HgBeGe2P4(100) surface (I-4); r2SCAN meta-GGA; ionization energy 5.34 eV
Y2Ge2O7(101) surface (P21/m); r2SCAN meta-GGA; ionization energy 7.08 eV
GaCuGeTe4(100) surface (I-4); r²SCAN+rVV10; ionization energy 4.71 eV
Ba2GeAs2 (P21/c), (11-1) surface; r²SCAN+rVV10; ionization energy 3.09 eV
MgBa2O3(010) surface (C2/c); r2SCAN meta-GGA; ionization energy 2.93 eV
TaTiKO5(001) surface (Pnma); r2SCAN meta-GGA; ionization energy 6.12 eV
GaLuO3(10-10) surface (P63/mmc); r2SCAN meta-GGA; ionization energy 5.88 eV
ternary skutterudite Rh2Ge3S3 (R-3), (10-11) surface; r2SCAN meta-GGA; ionization energy 4.93 eV
Sc2Ge2O7 (P21/c), (001) surface; r2SCAN meta-GGA; ionization energy 8.21 eV
FeN(110) surface (F-43m); r2SCAN meta-GGA; ionization energy 4.37 eV
chalcopyrite CuBS2(110) surface; r²SCAN+rVV10; ionization energy 5.57 eV
SrSn(PO4)2 (C2/m), (001) surface; r²SCAN+rVV10; ionization energy 4.86 eV
CuNa2Sb(100) surface (Cmcm); r²SCAN+rVV10; ionization energy 2.56 eV
Ga2BaTe2Se2(011) surface (Cccm); r²SCAN+rVV10; ionization energy 5.73 eV
BiInTa2O8 (P-1), (001) surface; r2SCAN meta-GGA; ionization energy 6.24 eV
CuGd2O4(103) surface (I4/mmm); r2SCAN meta-GGA; ionization energy 5.36 eV
NaSbI4(100) surface (P2/c); r²SCAN+rVV10; ionization energy 6.36 eV
Mg2BN2Br(001) surface (C2/c); r2SCAN meta-GGA; ionization energy 6.05 eV
V3BiSr2O11(001) surface (P-1); r²SCAN+U; ionization energy 6.35 eV
kalsilite AlKSiO4(10-10) surface (P31c); r²SCAN+rVV10; ionization energy 4.44 eV
TeSe(10-10) surface (P3121); r²SCAN+rVV10; ionization energy 5.14 eV
MgSeO4(010) surface (Cmcm); r²SCAN+U+rVV10; ionization energy 8.77 eV
ZrMnO3(11-20) surface (R3c); r2SCAN meta-GGA; ionization energy 5.04 eV
Bi3O2S3(001) surface (I4/mmm); r²SCAN+D4; ionization energy 4.75 eV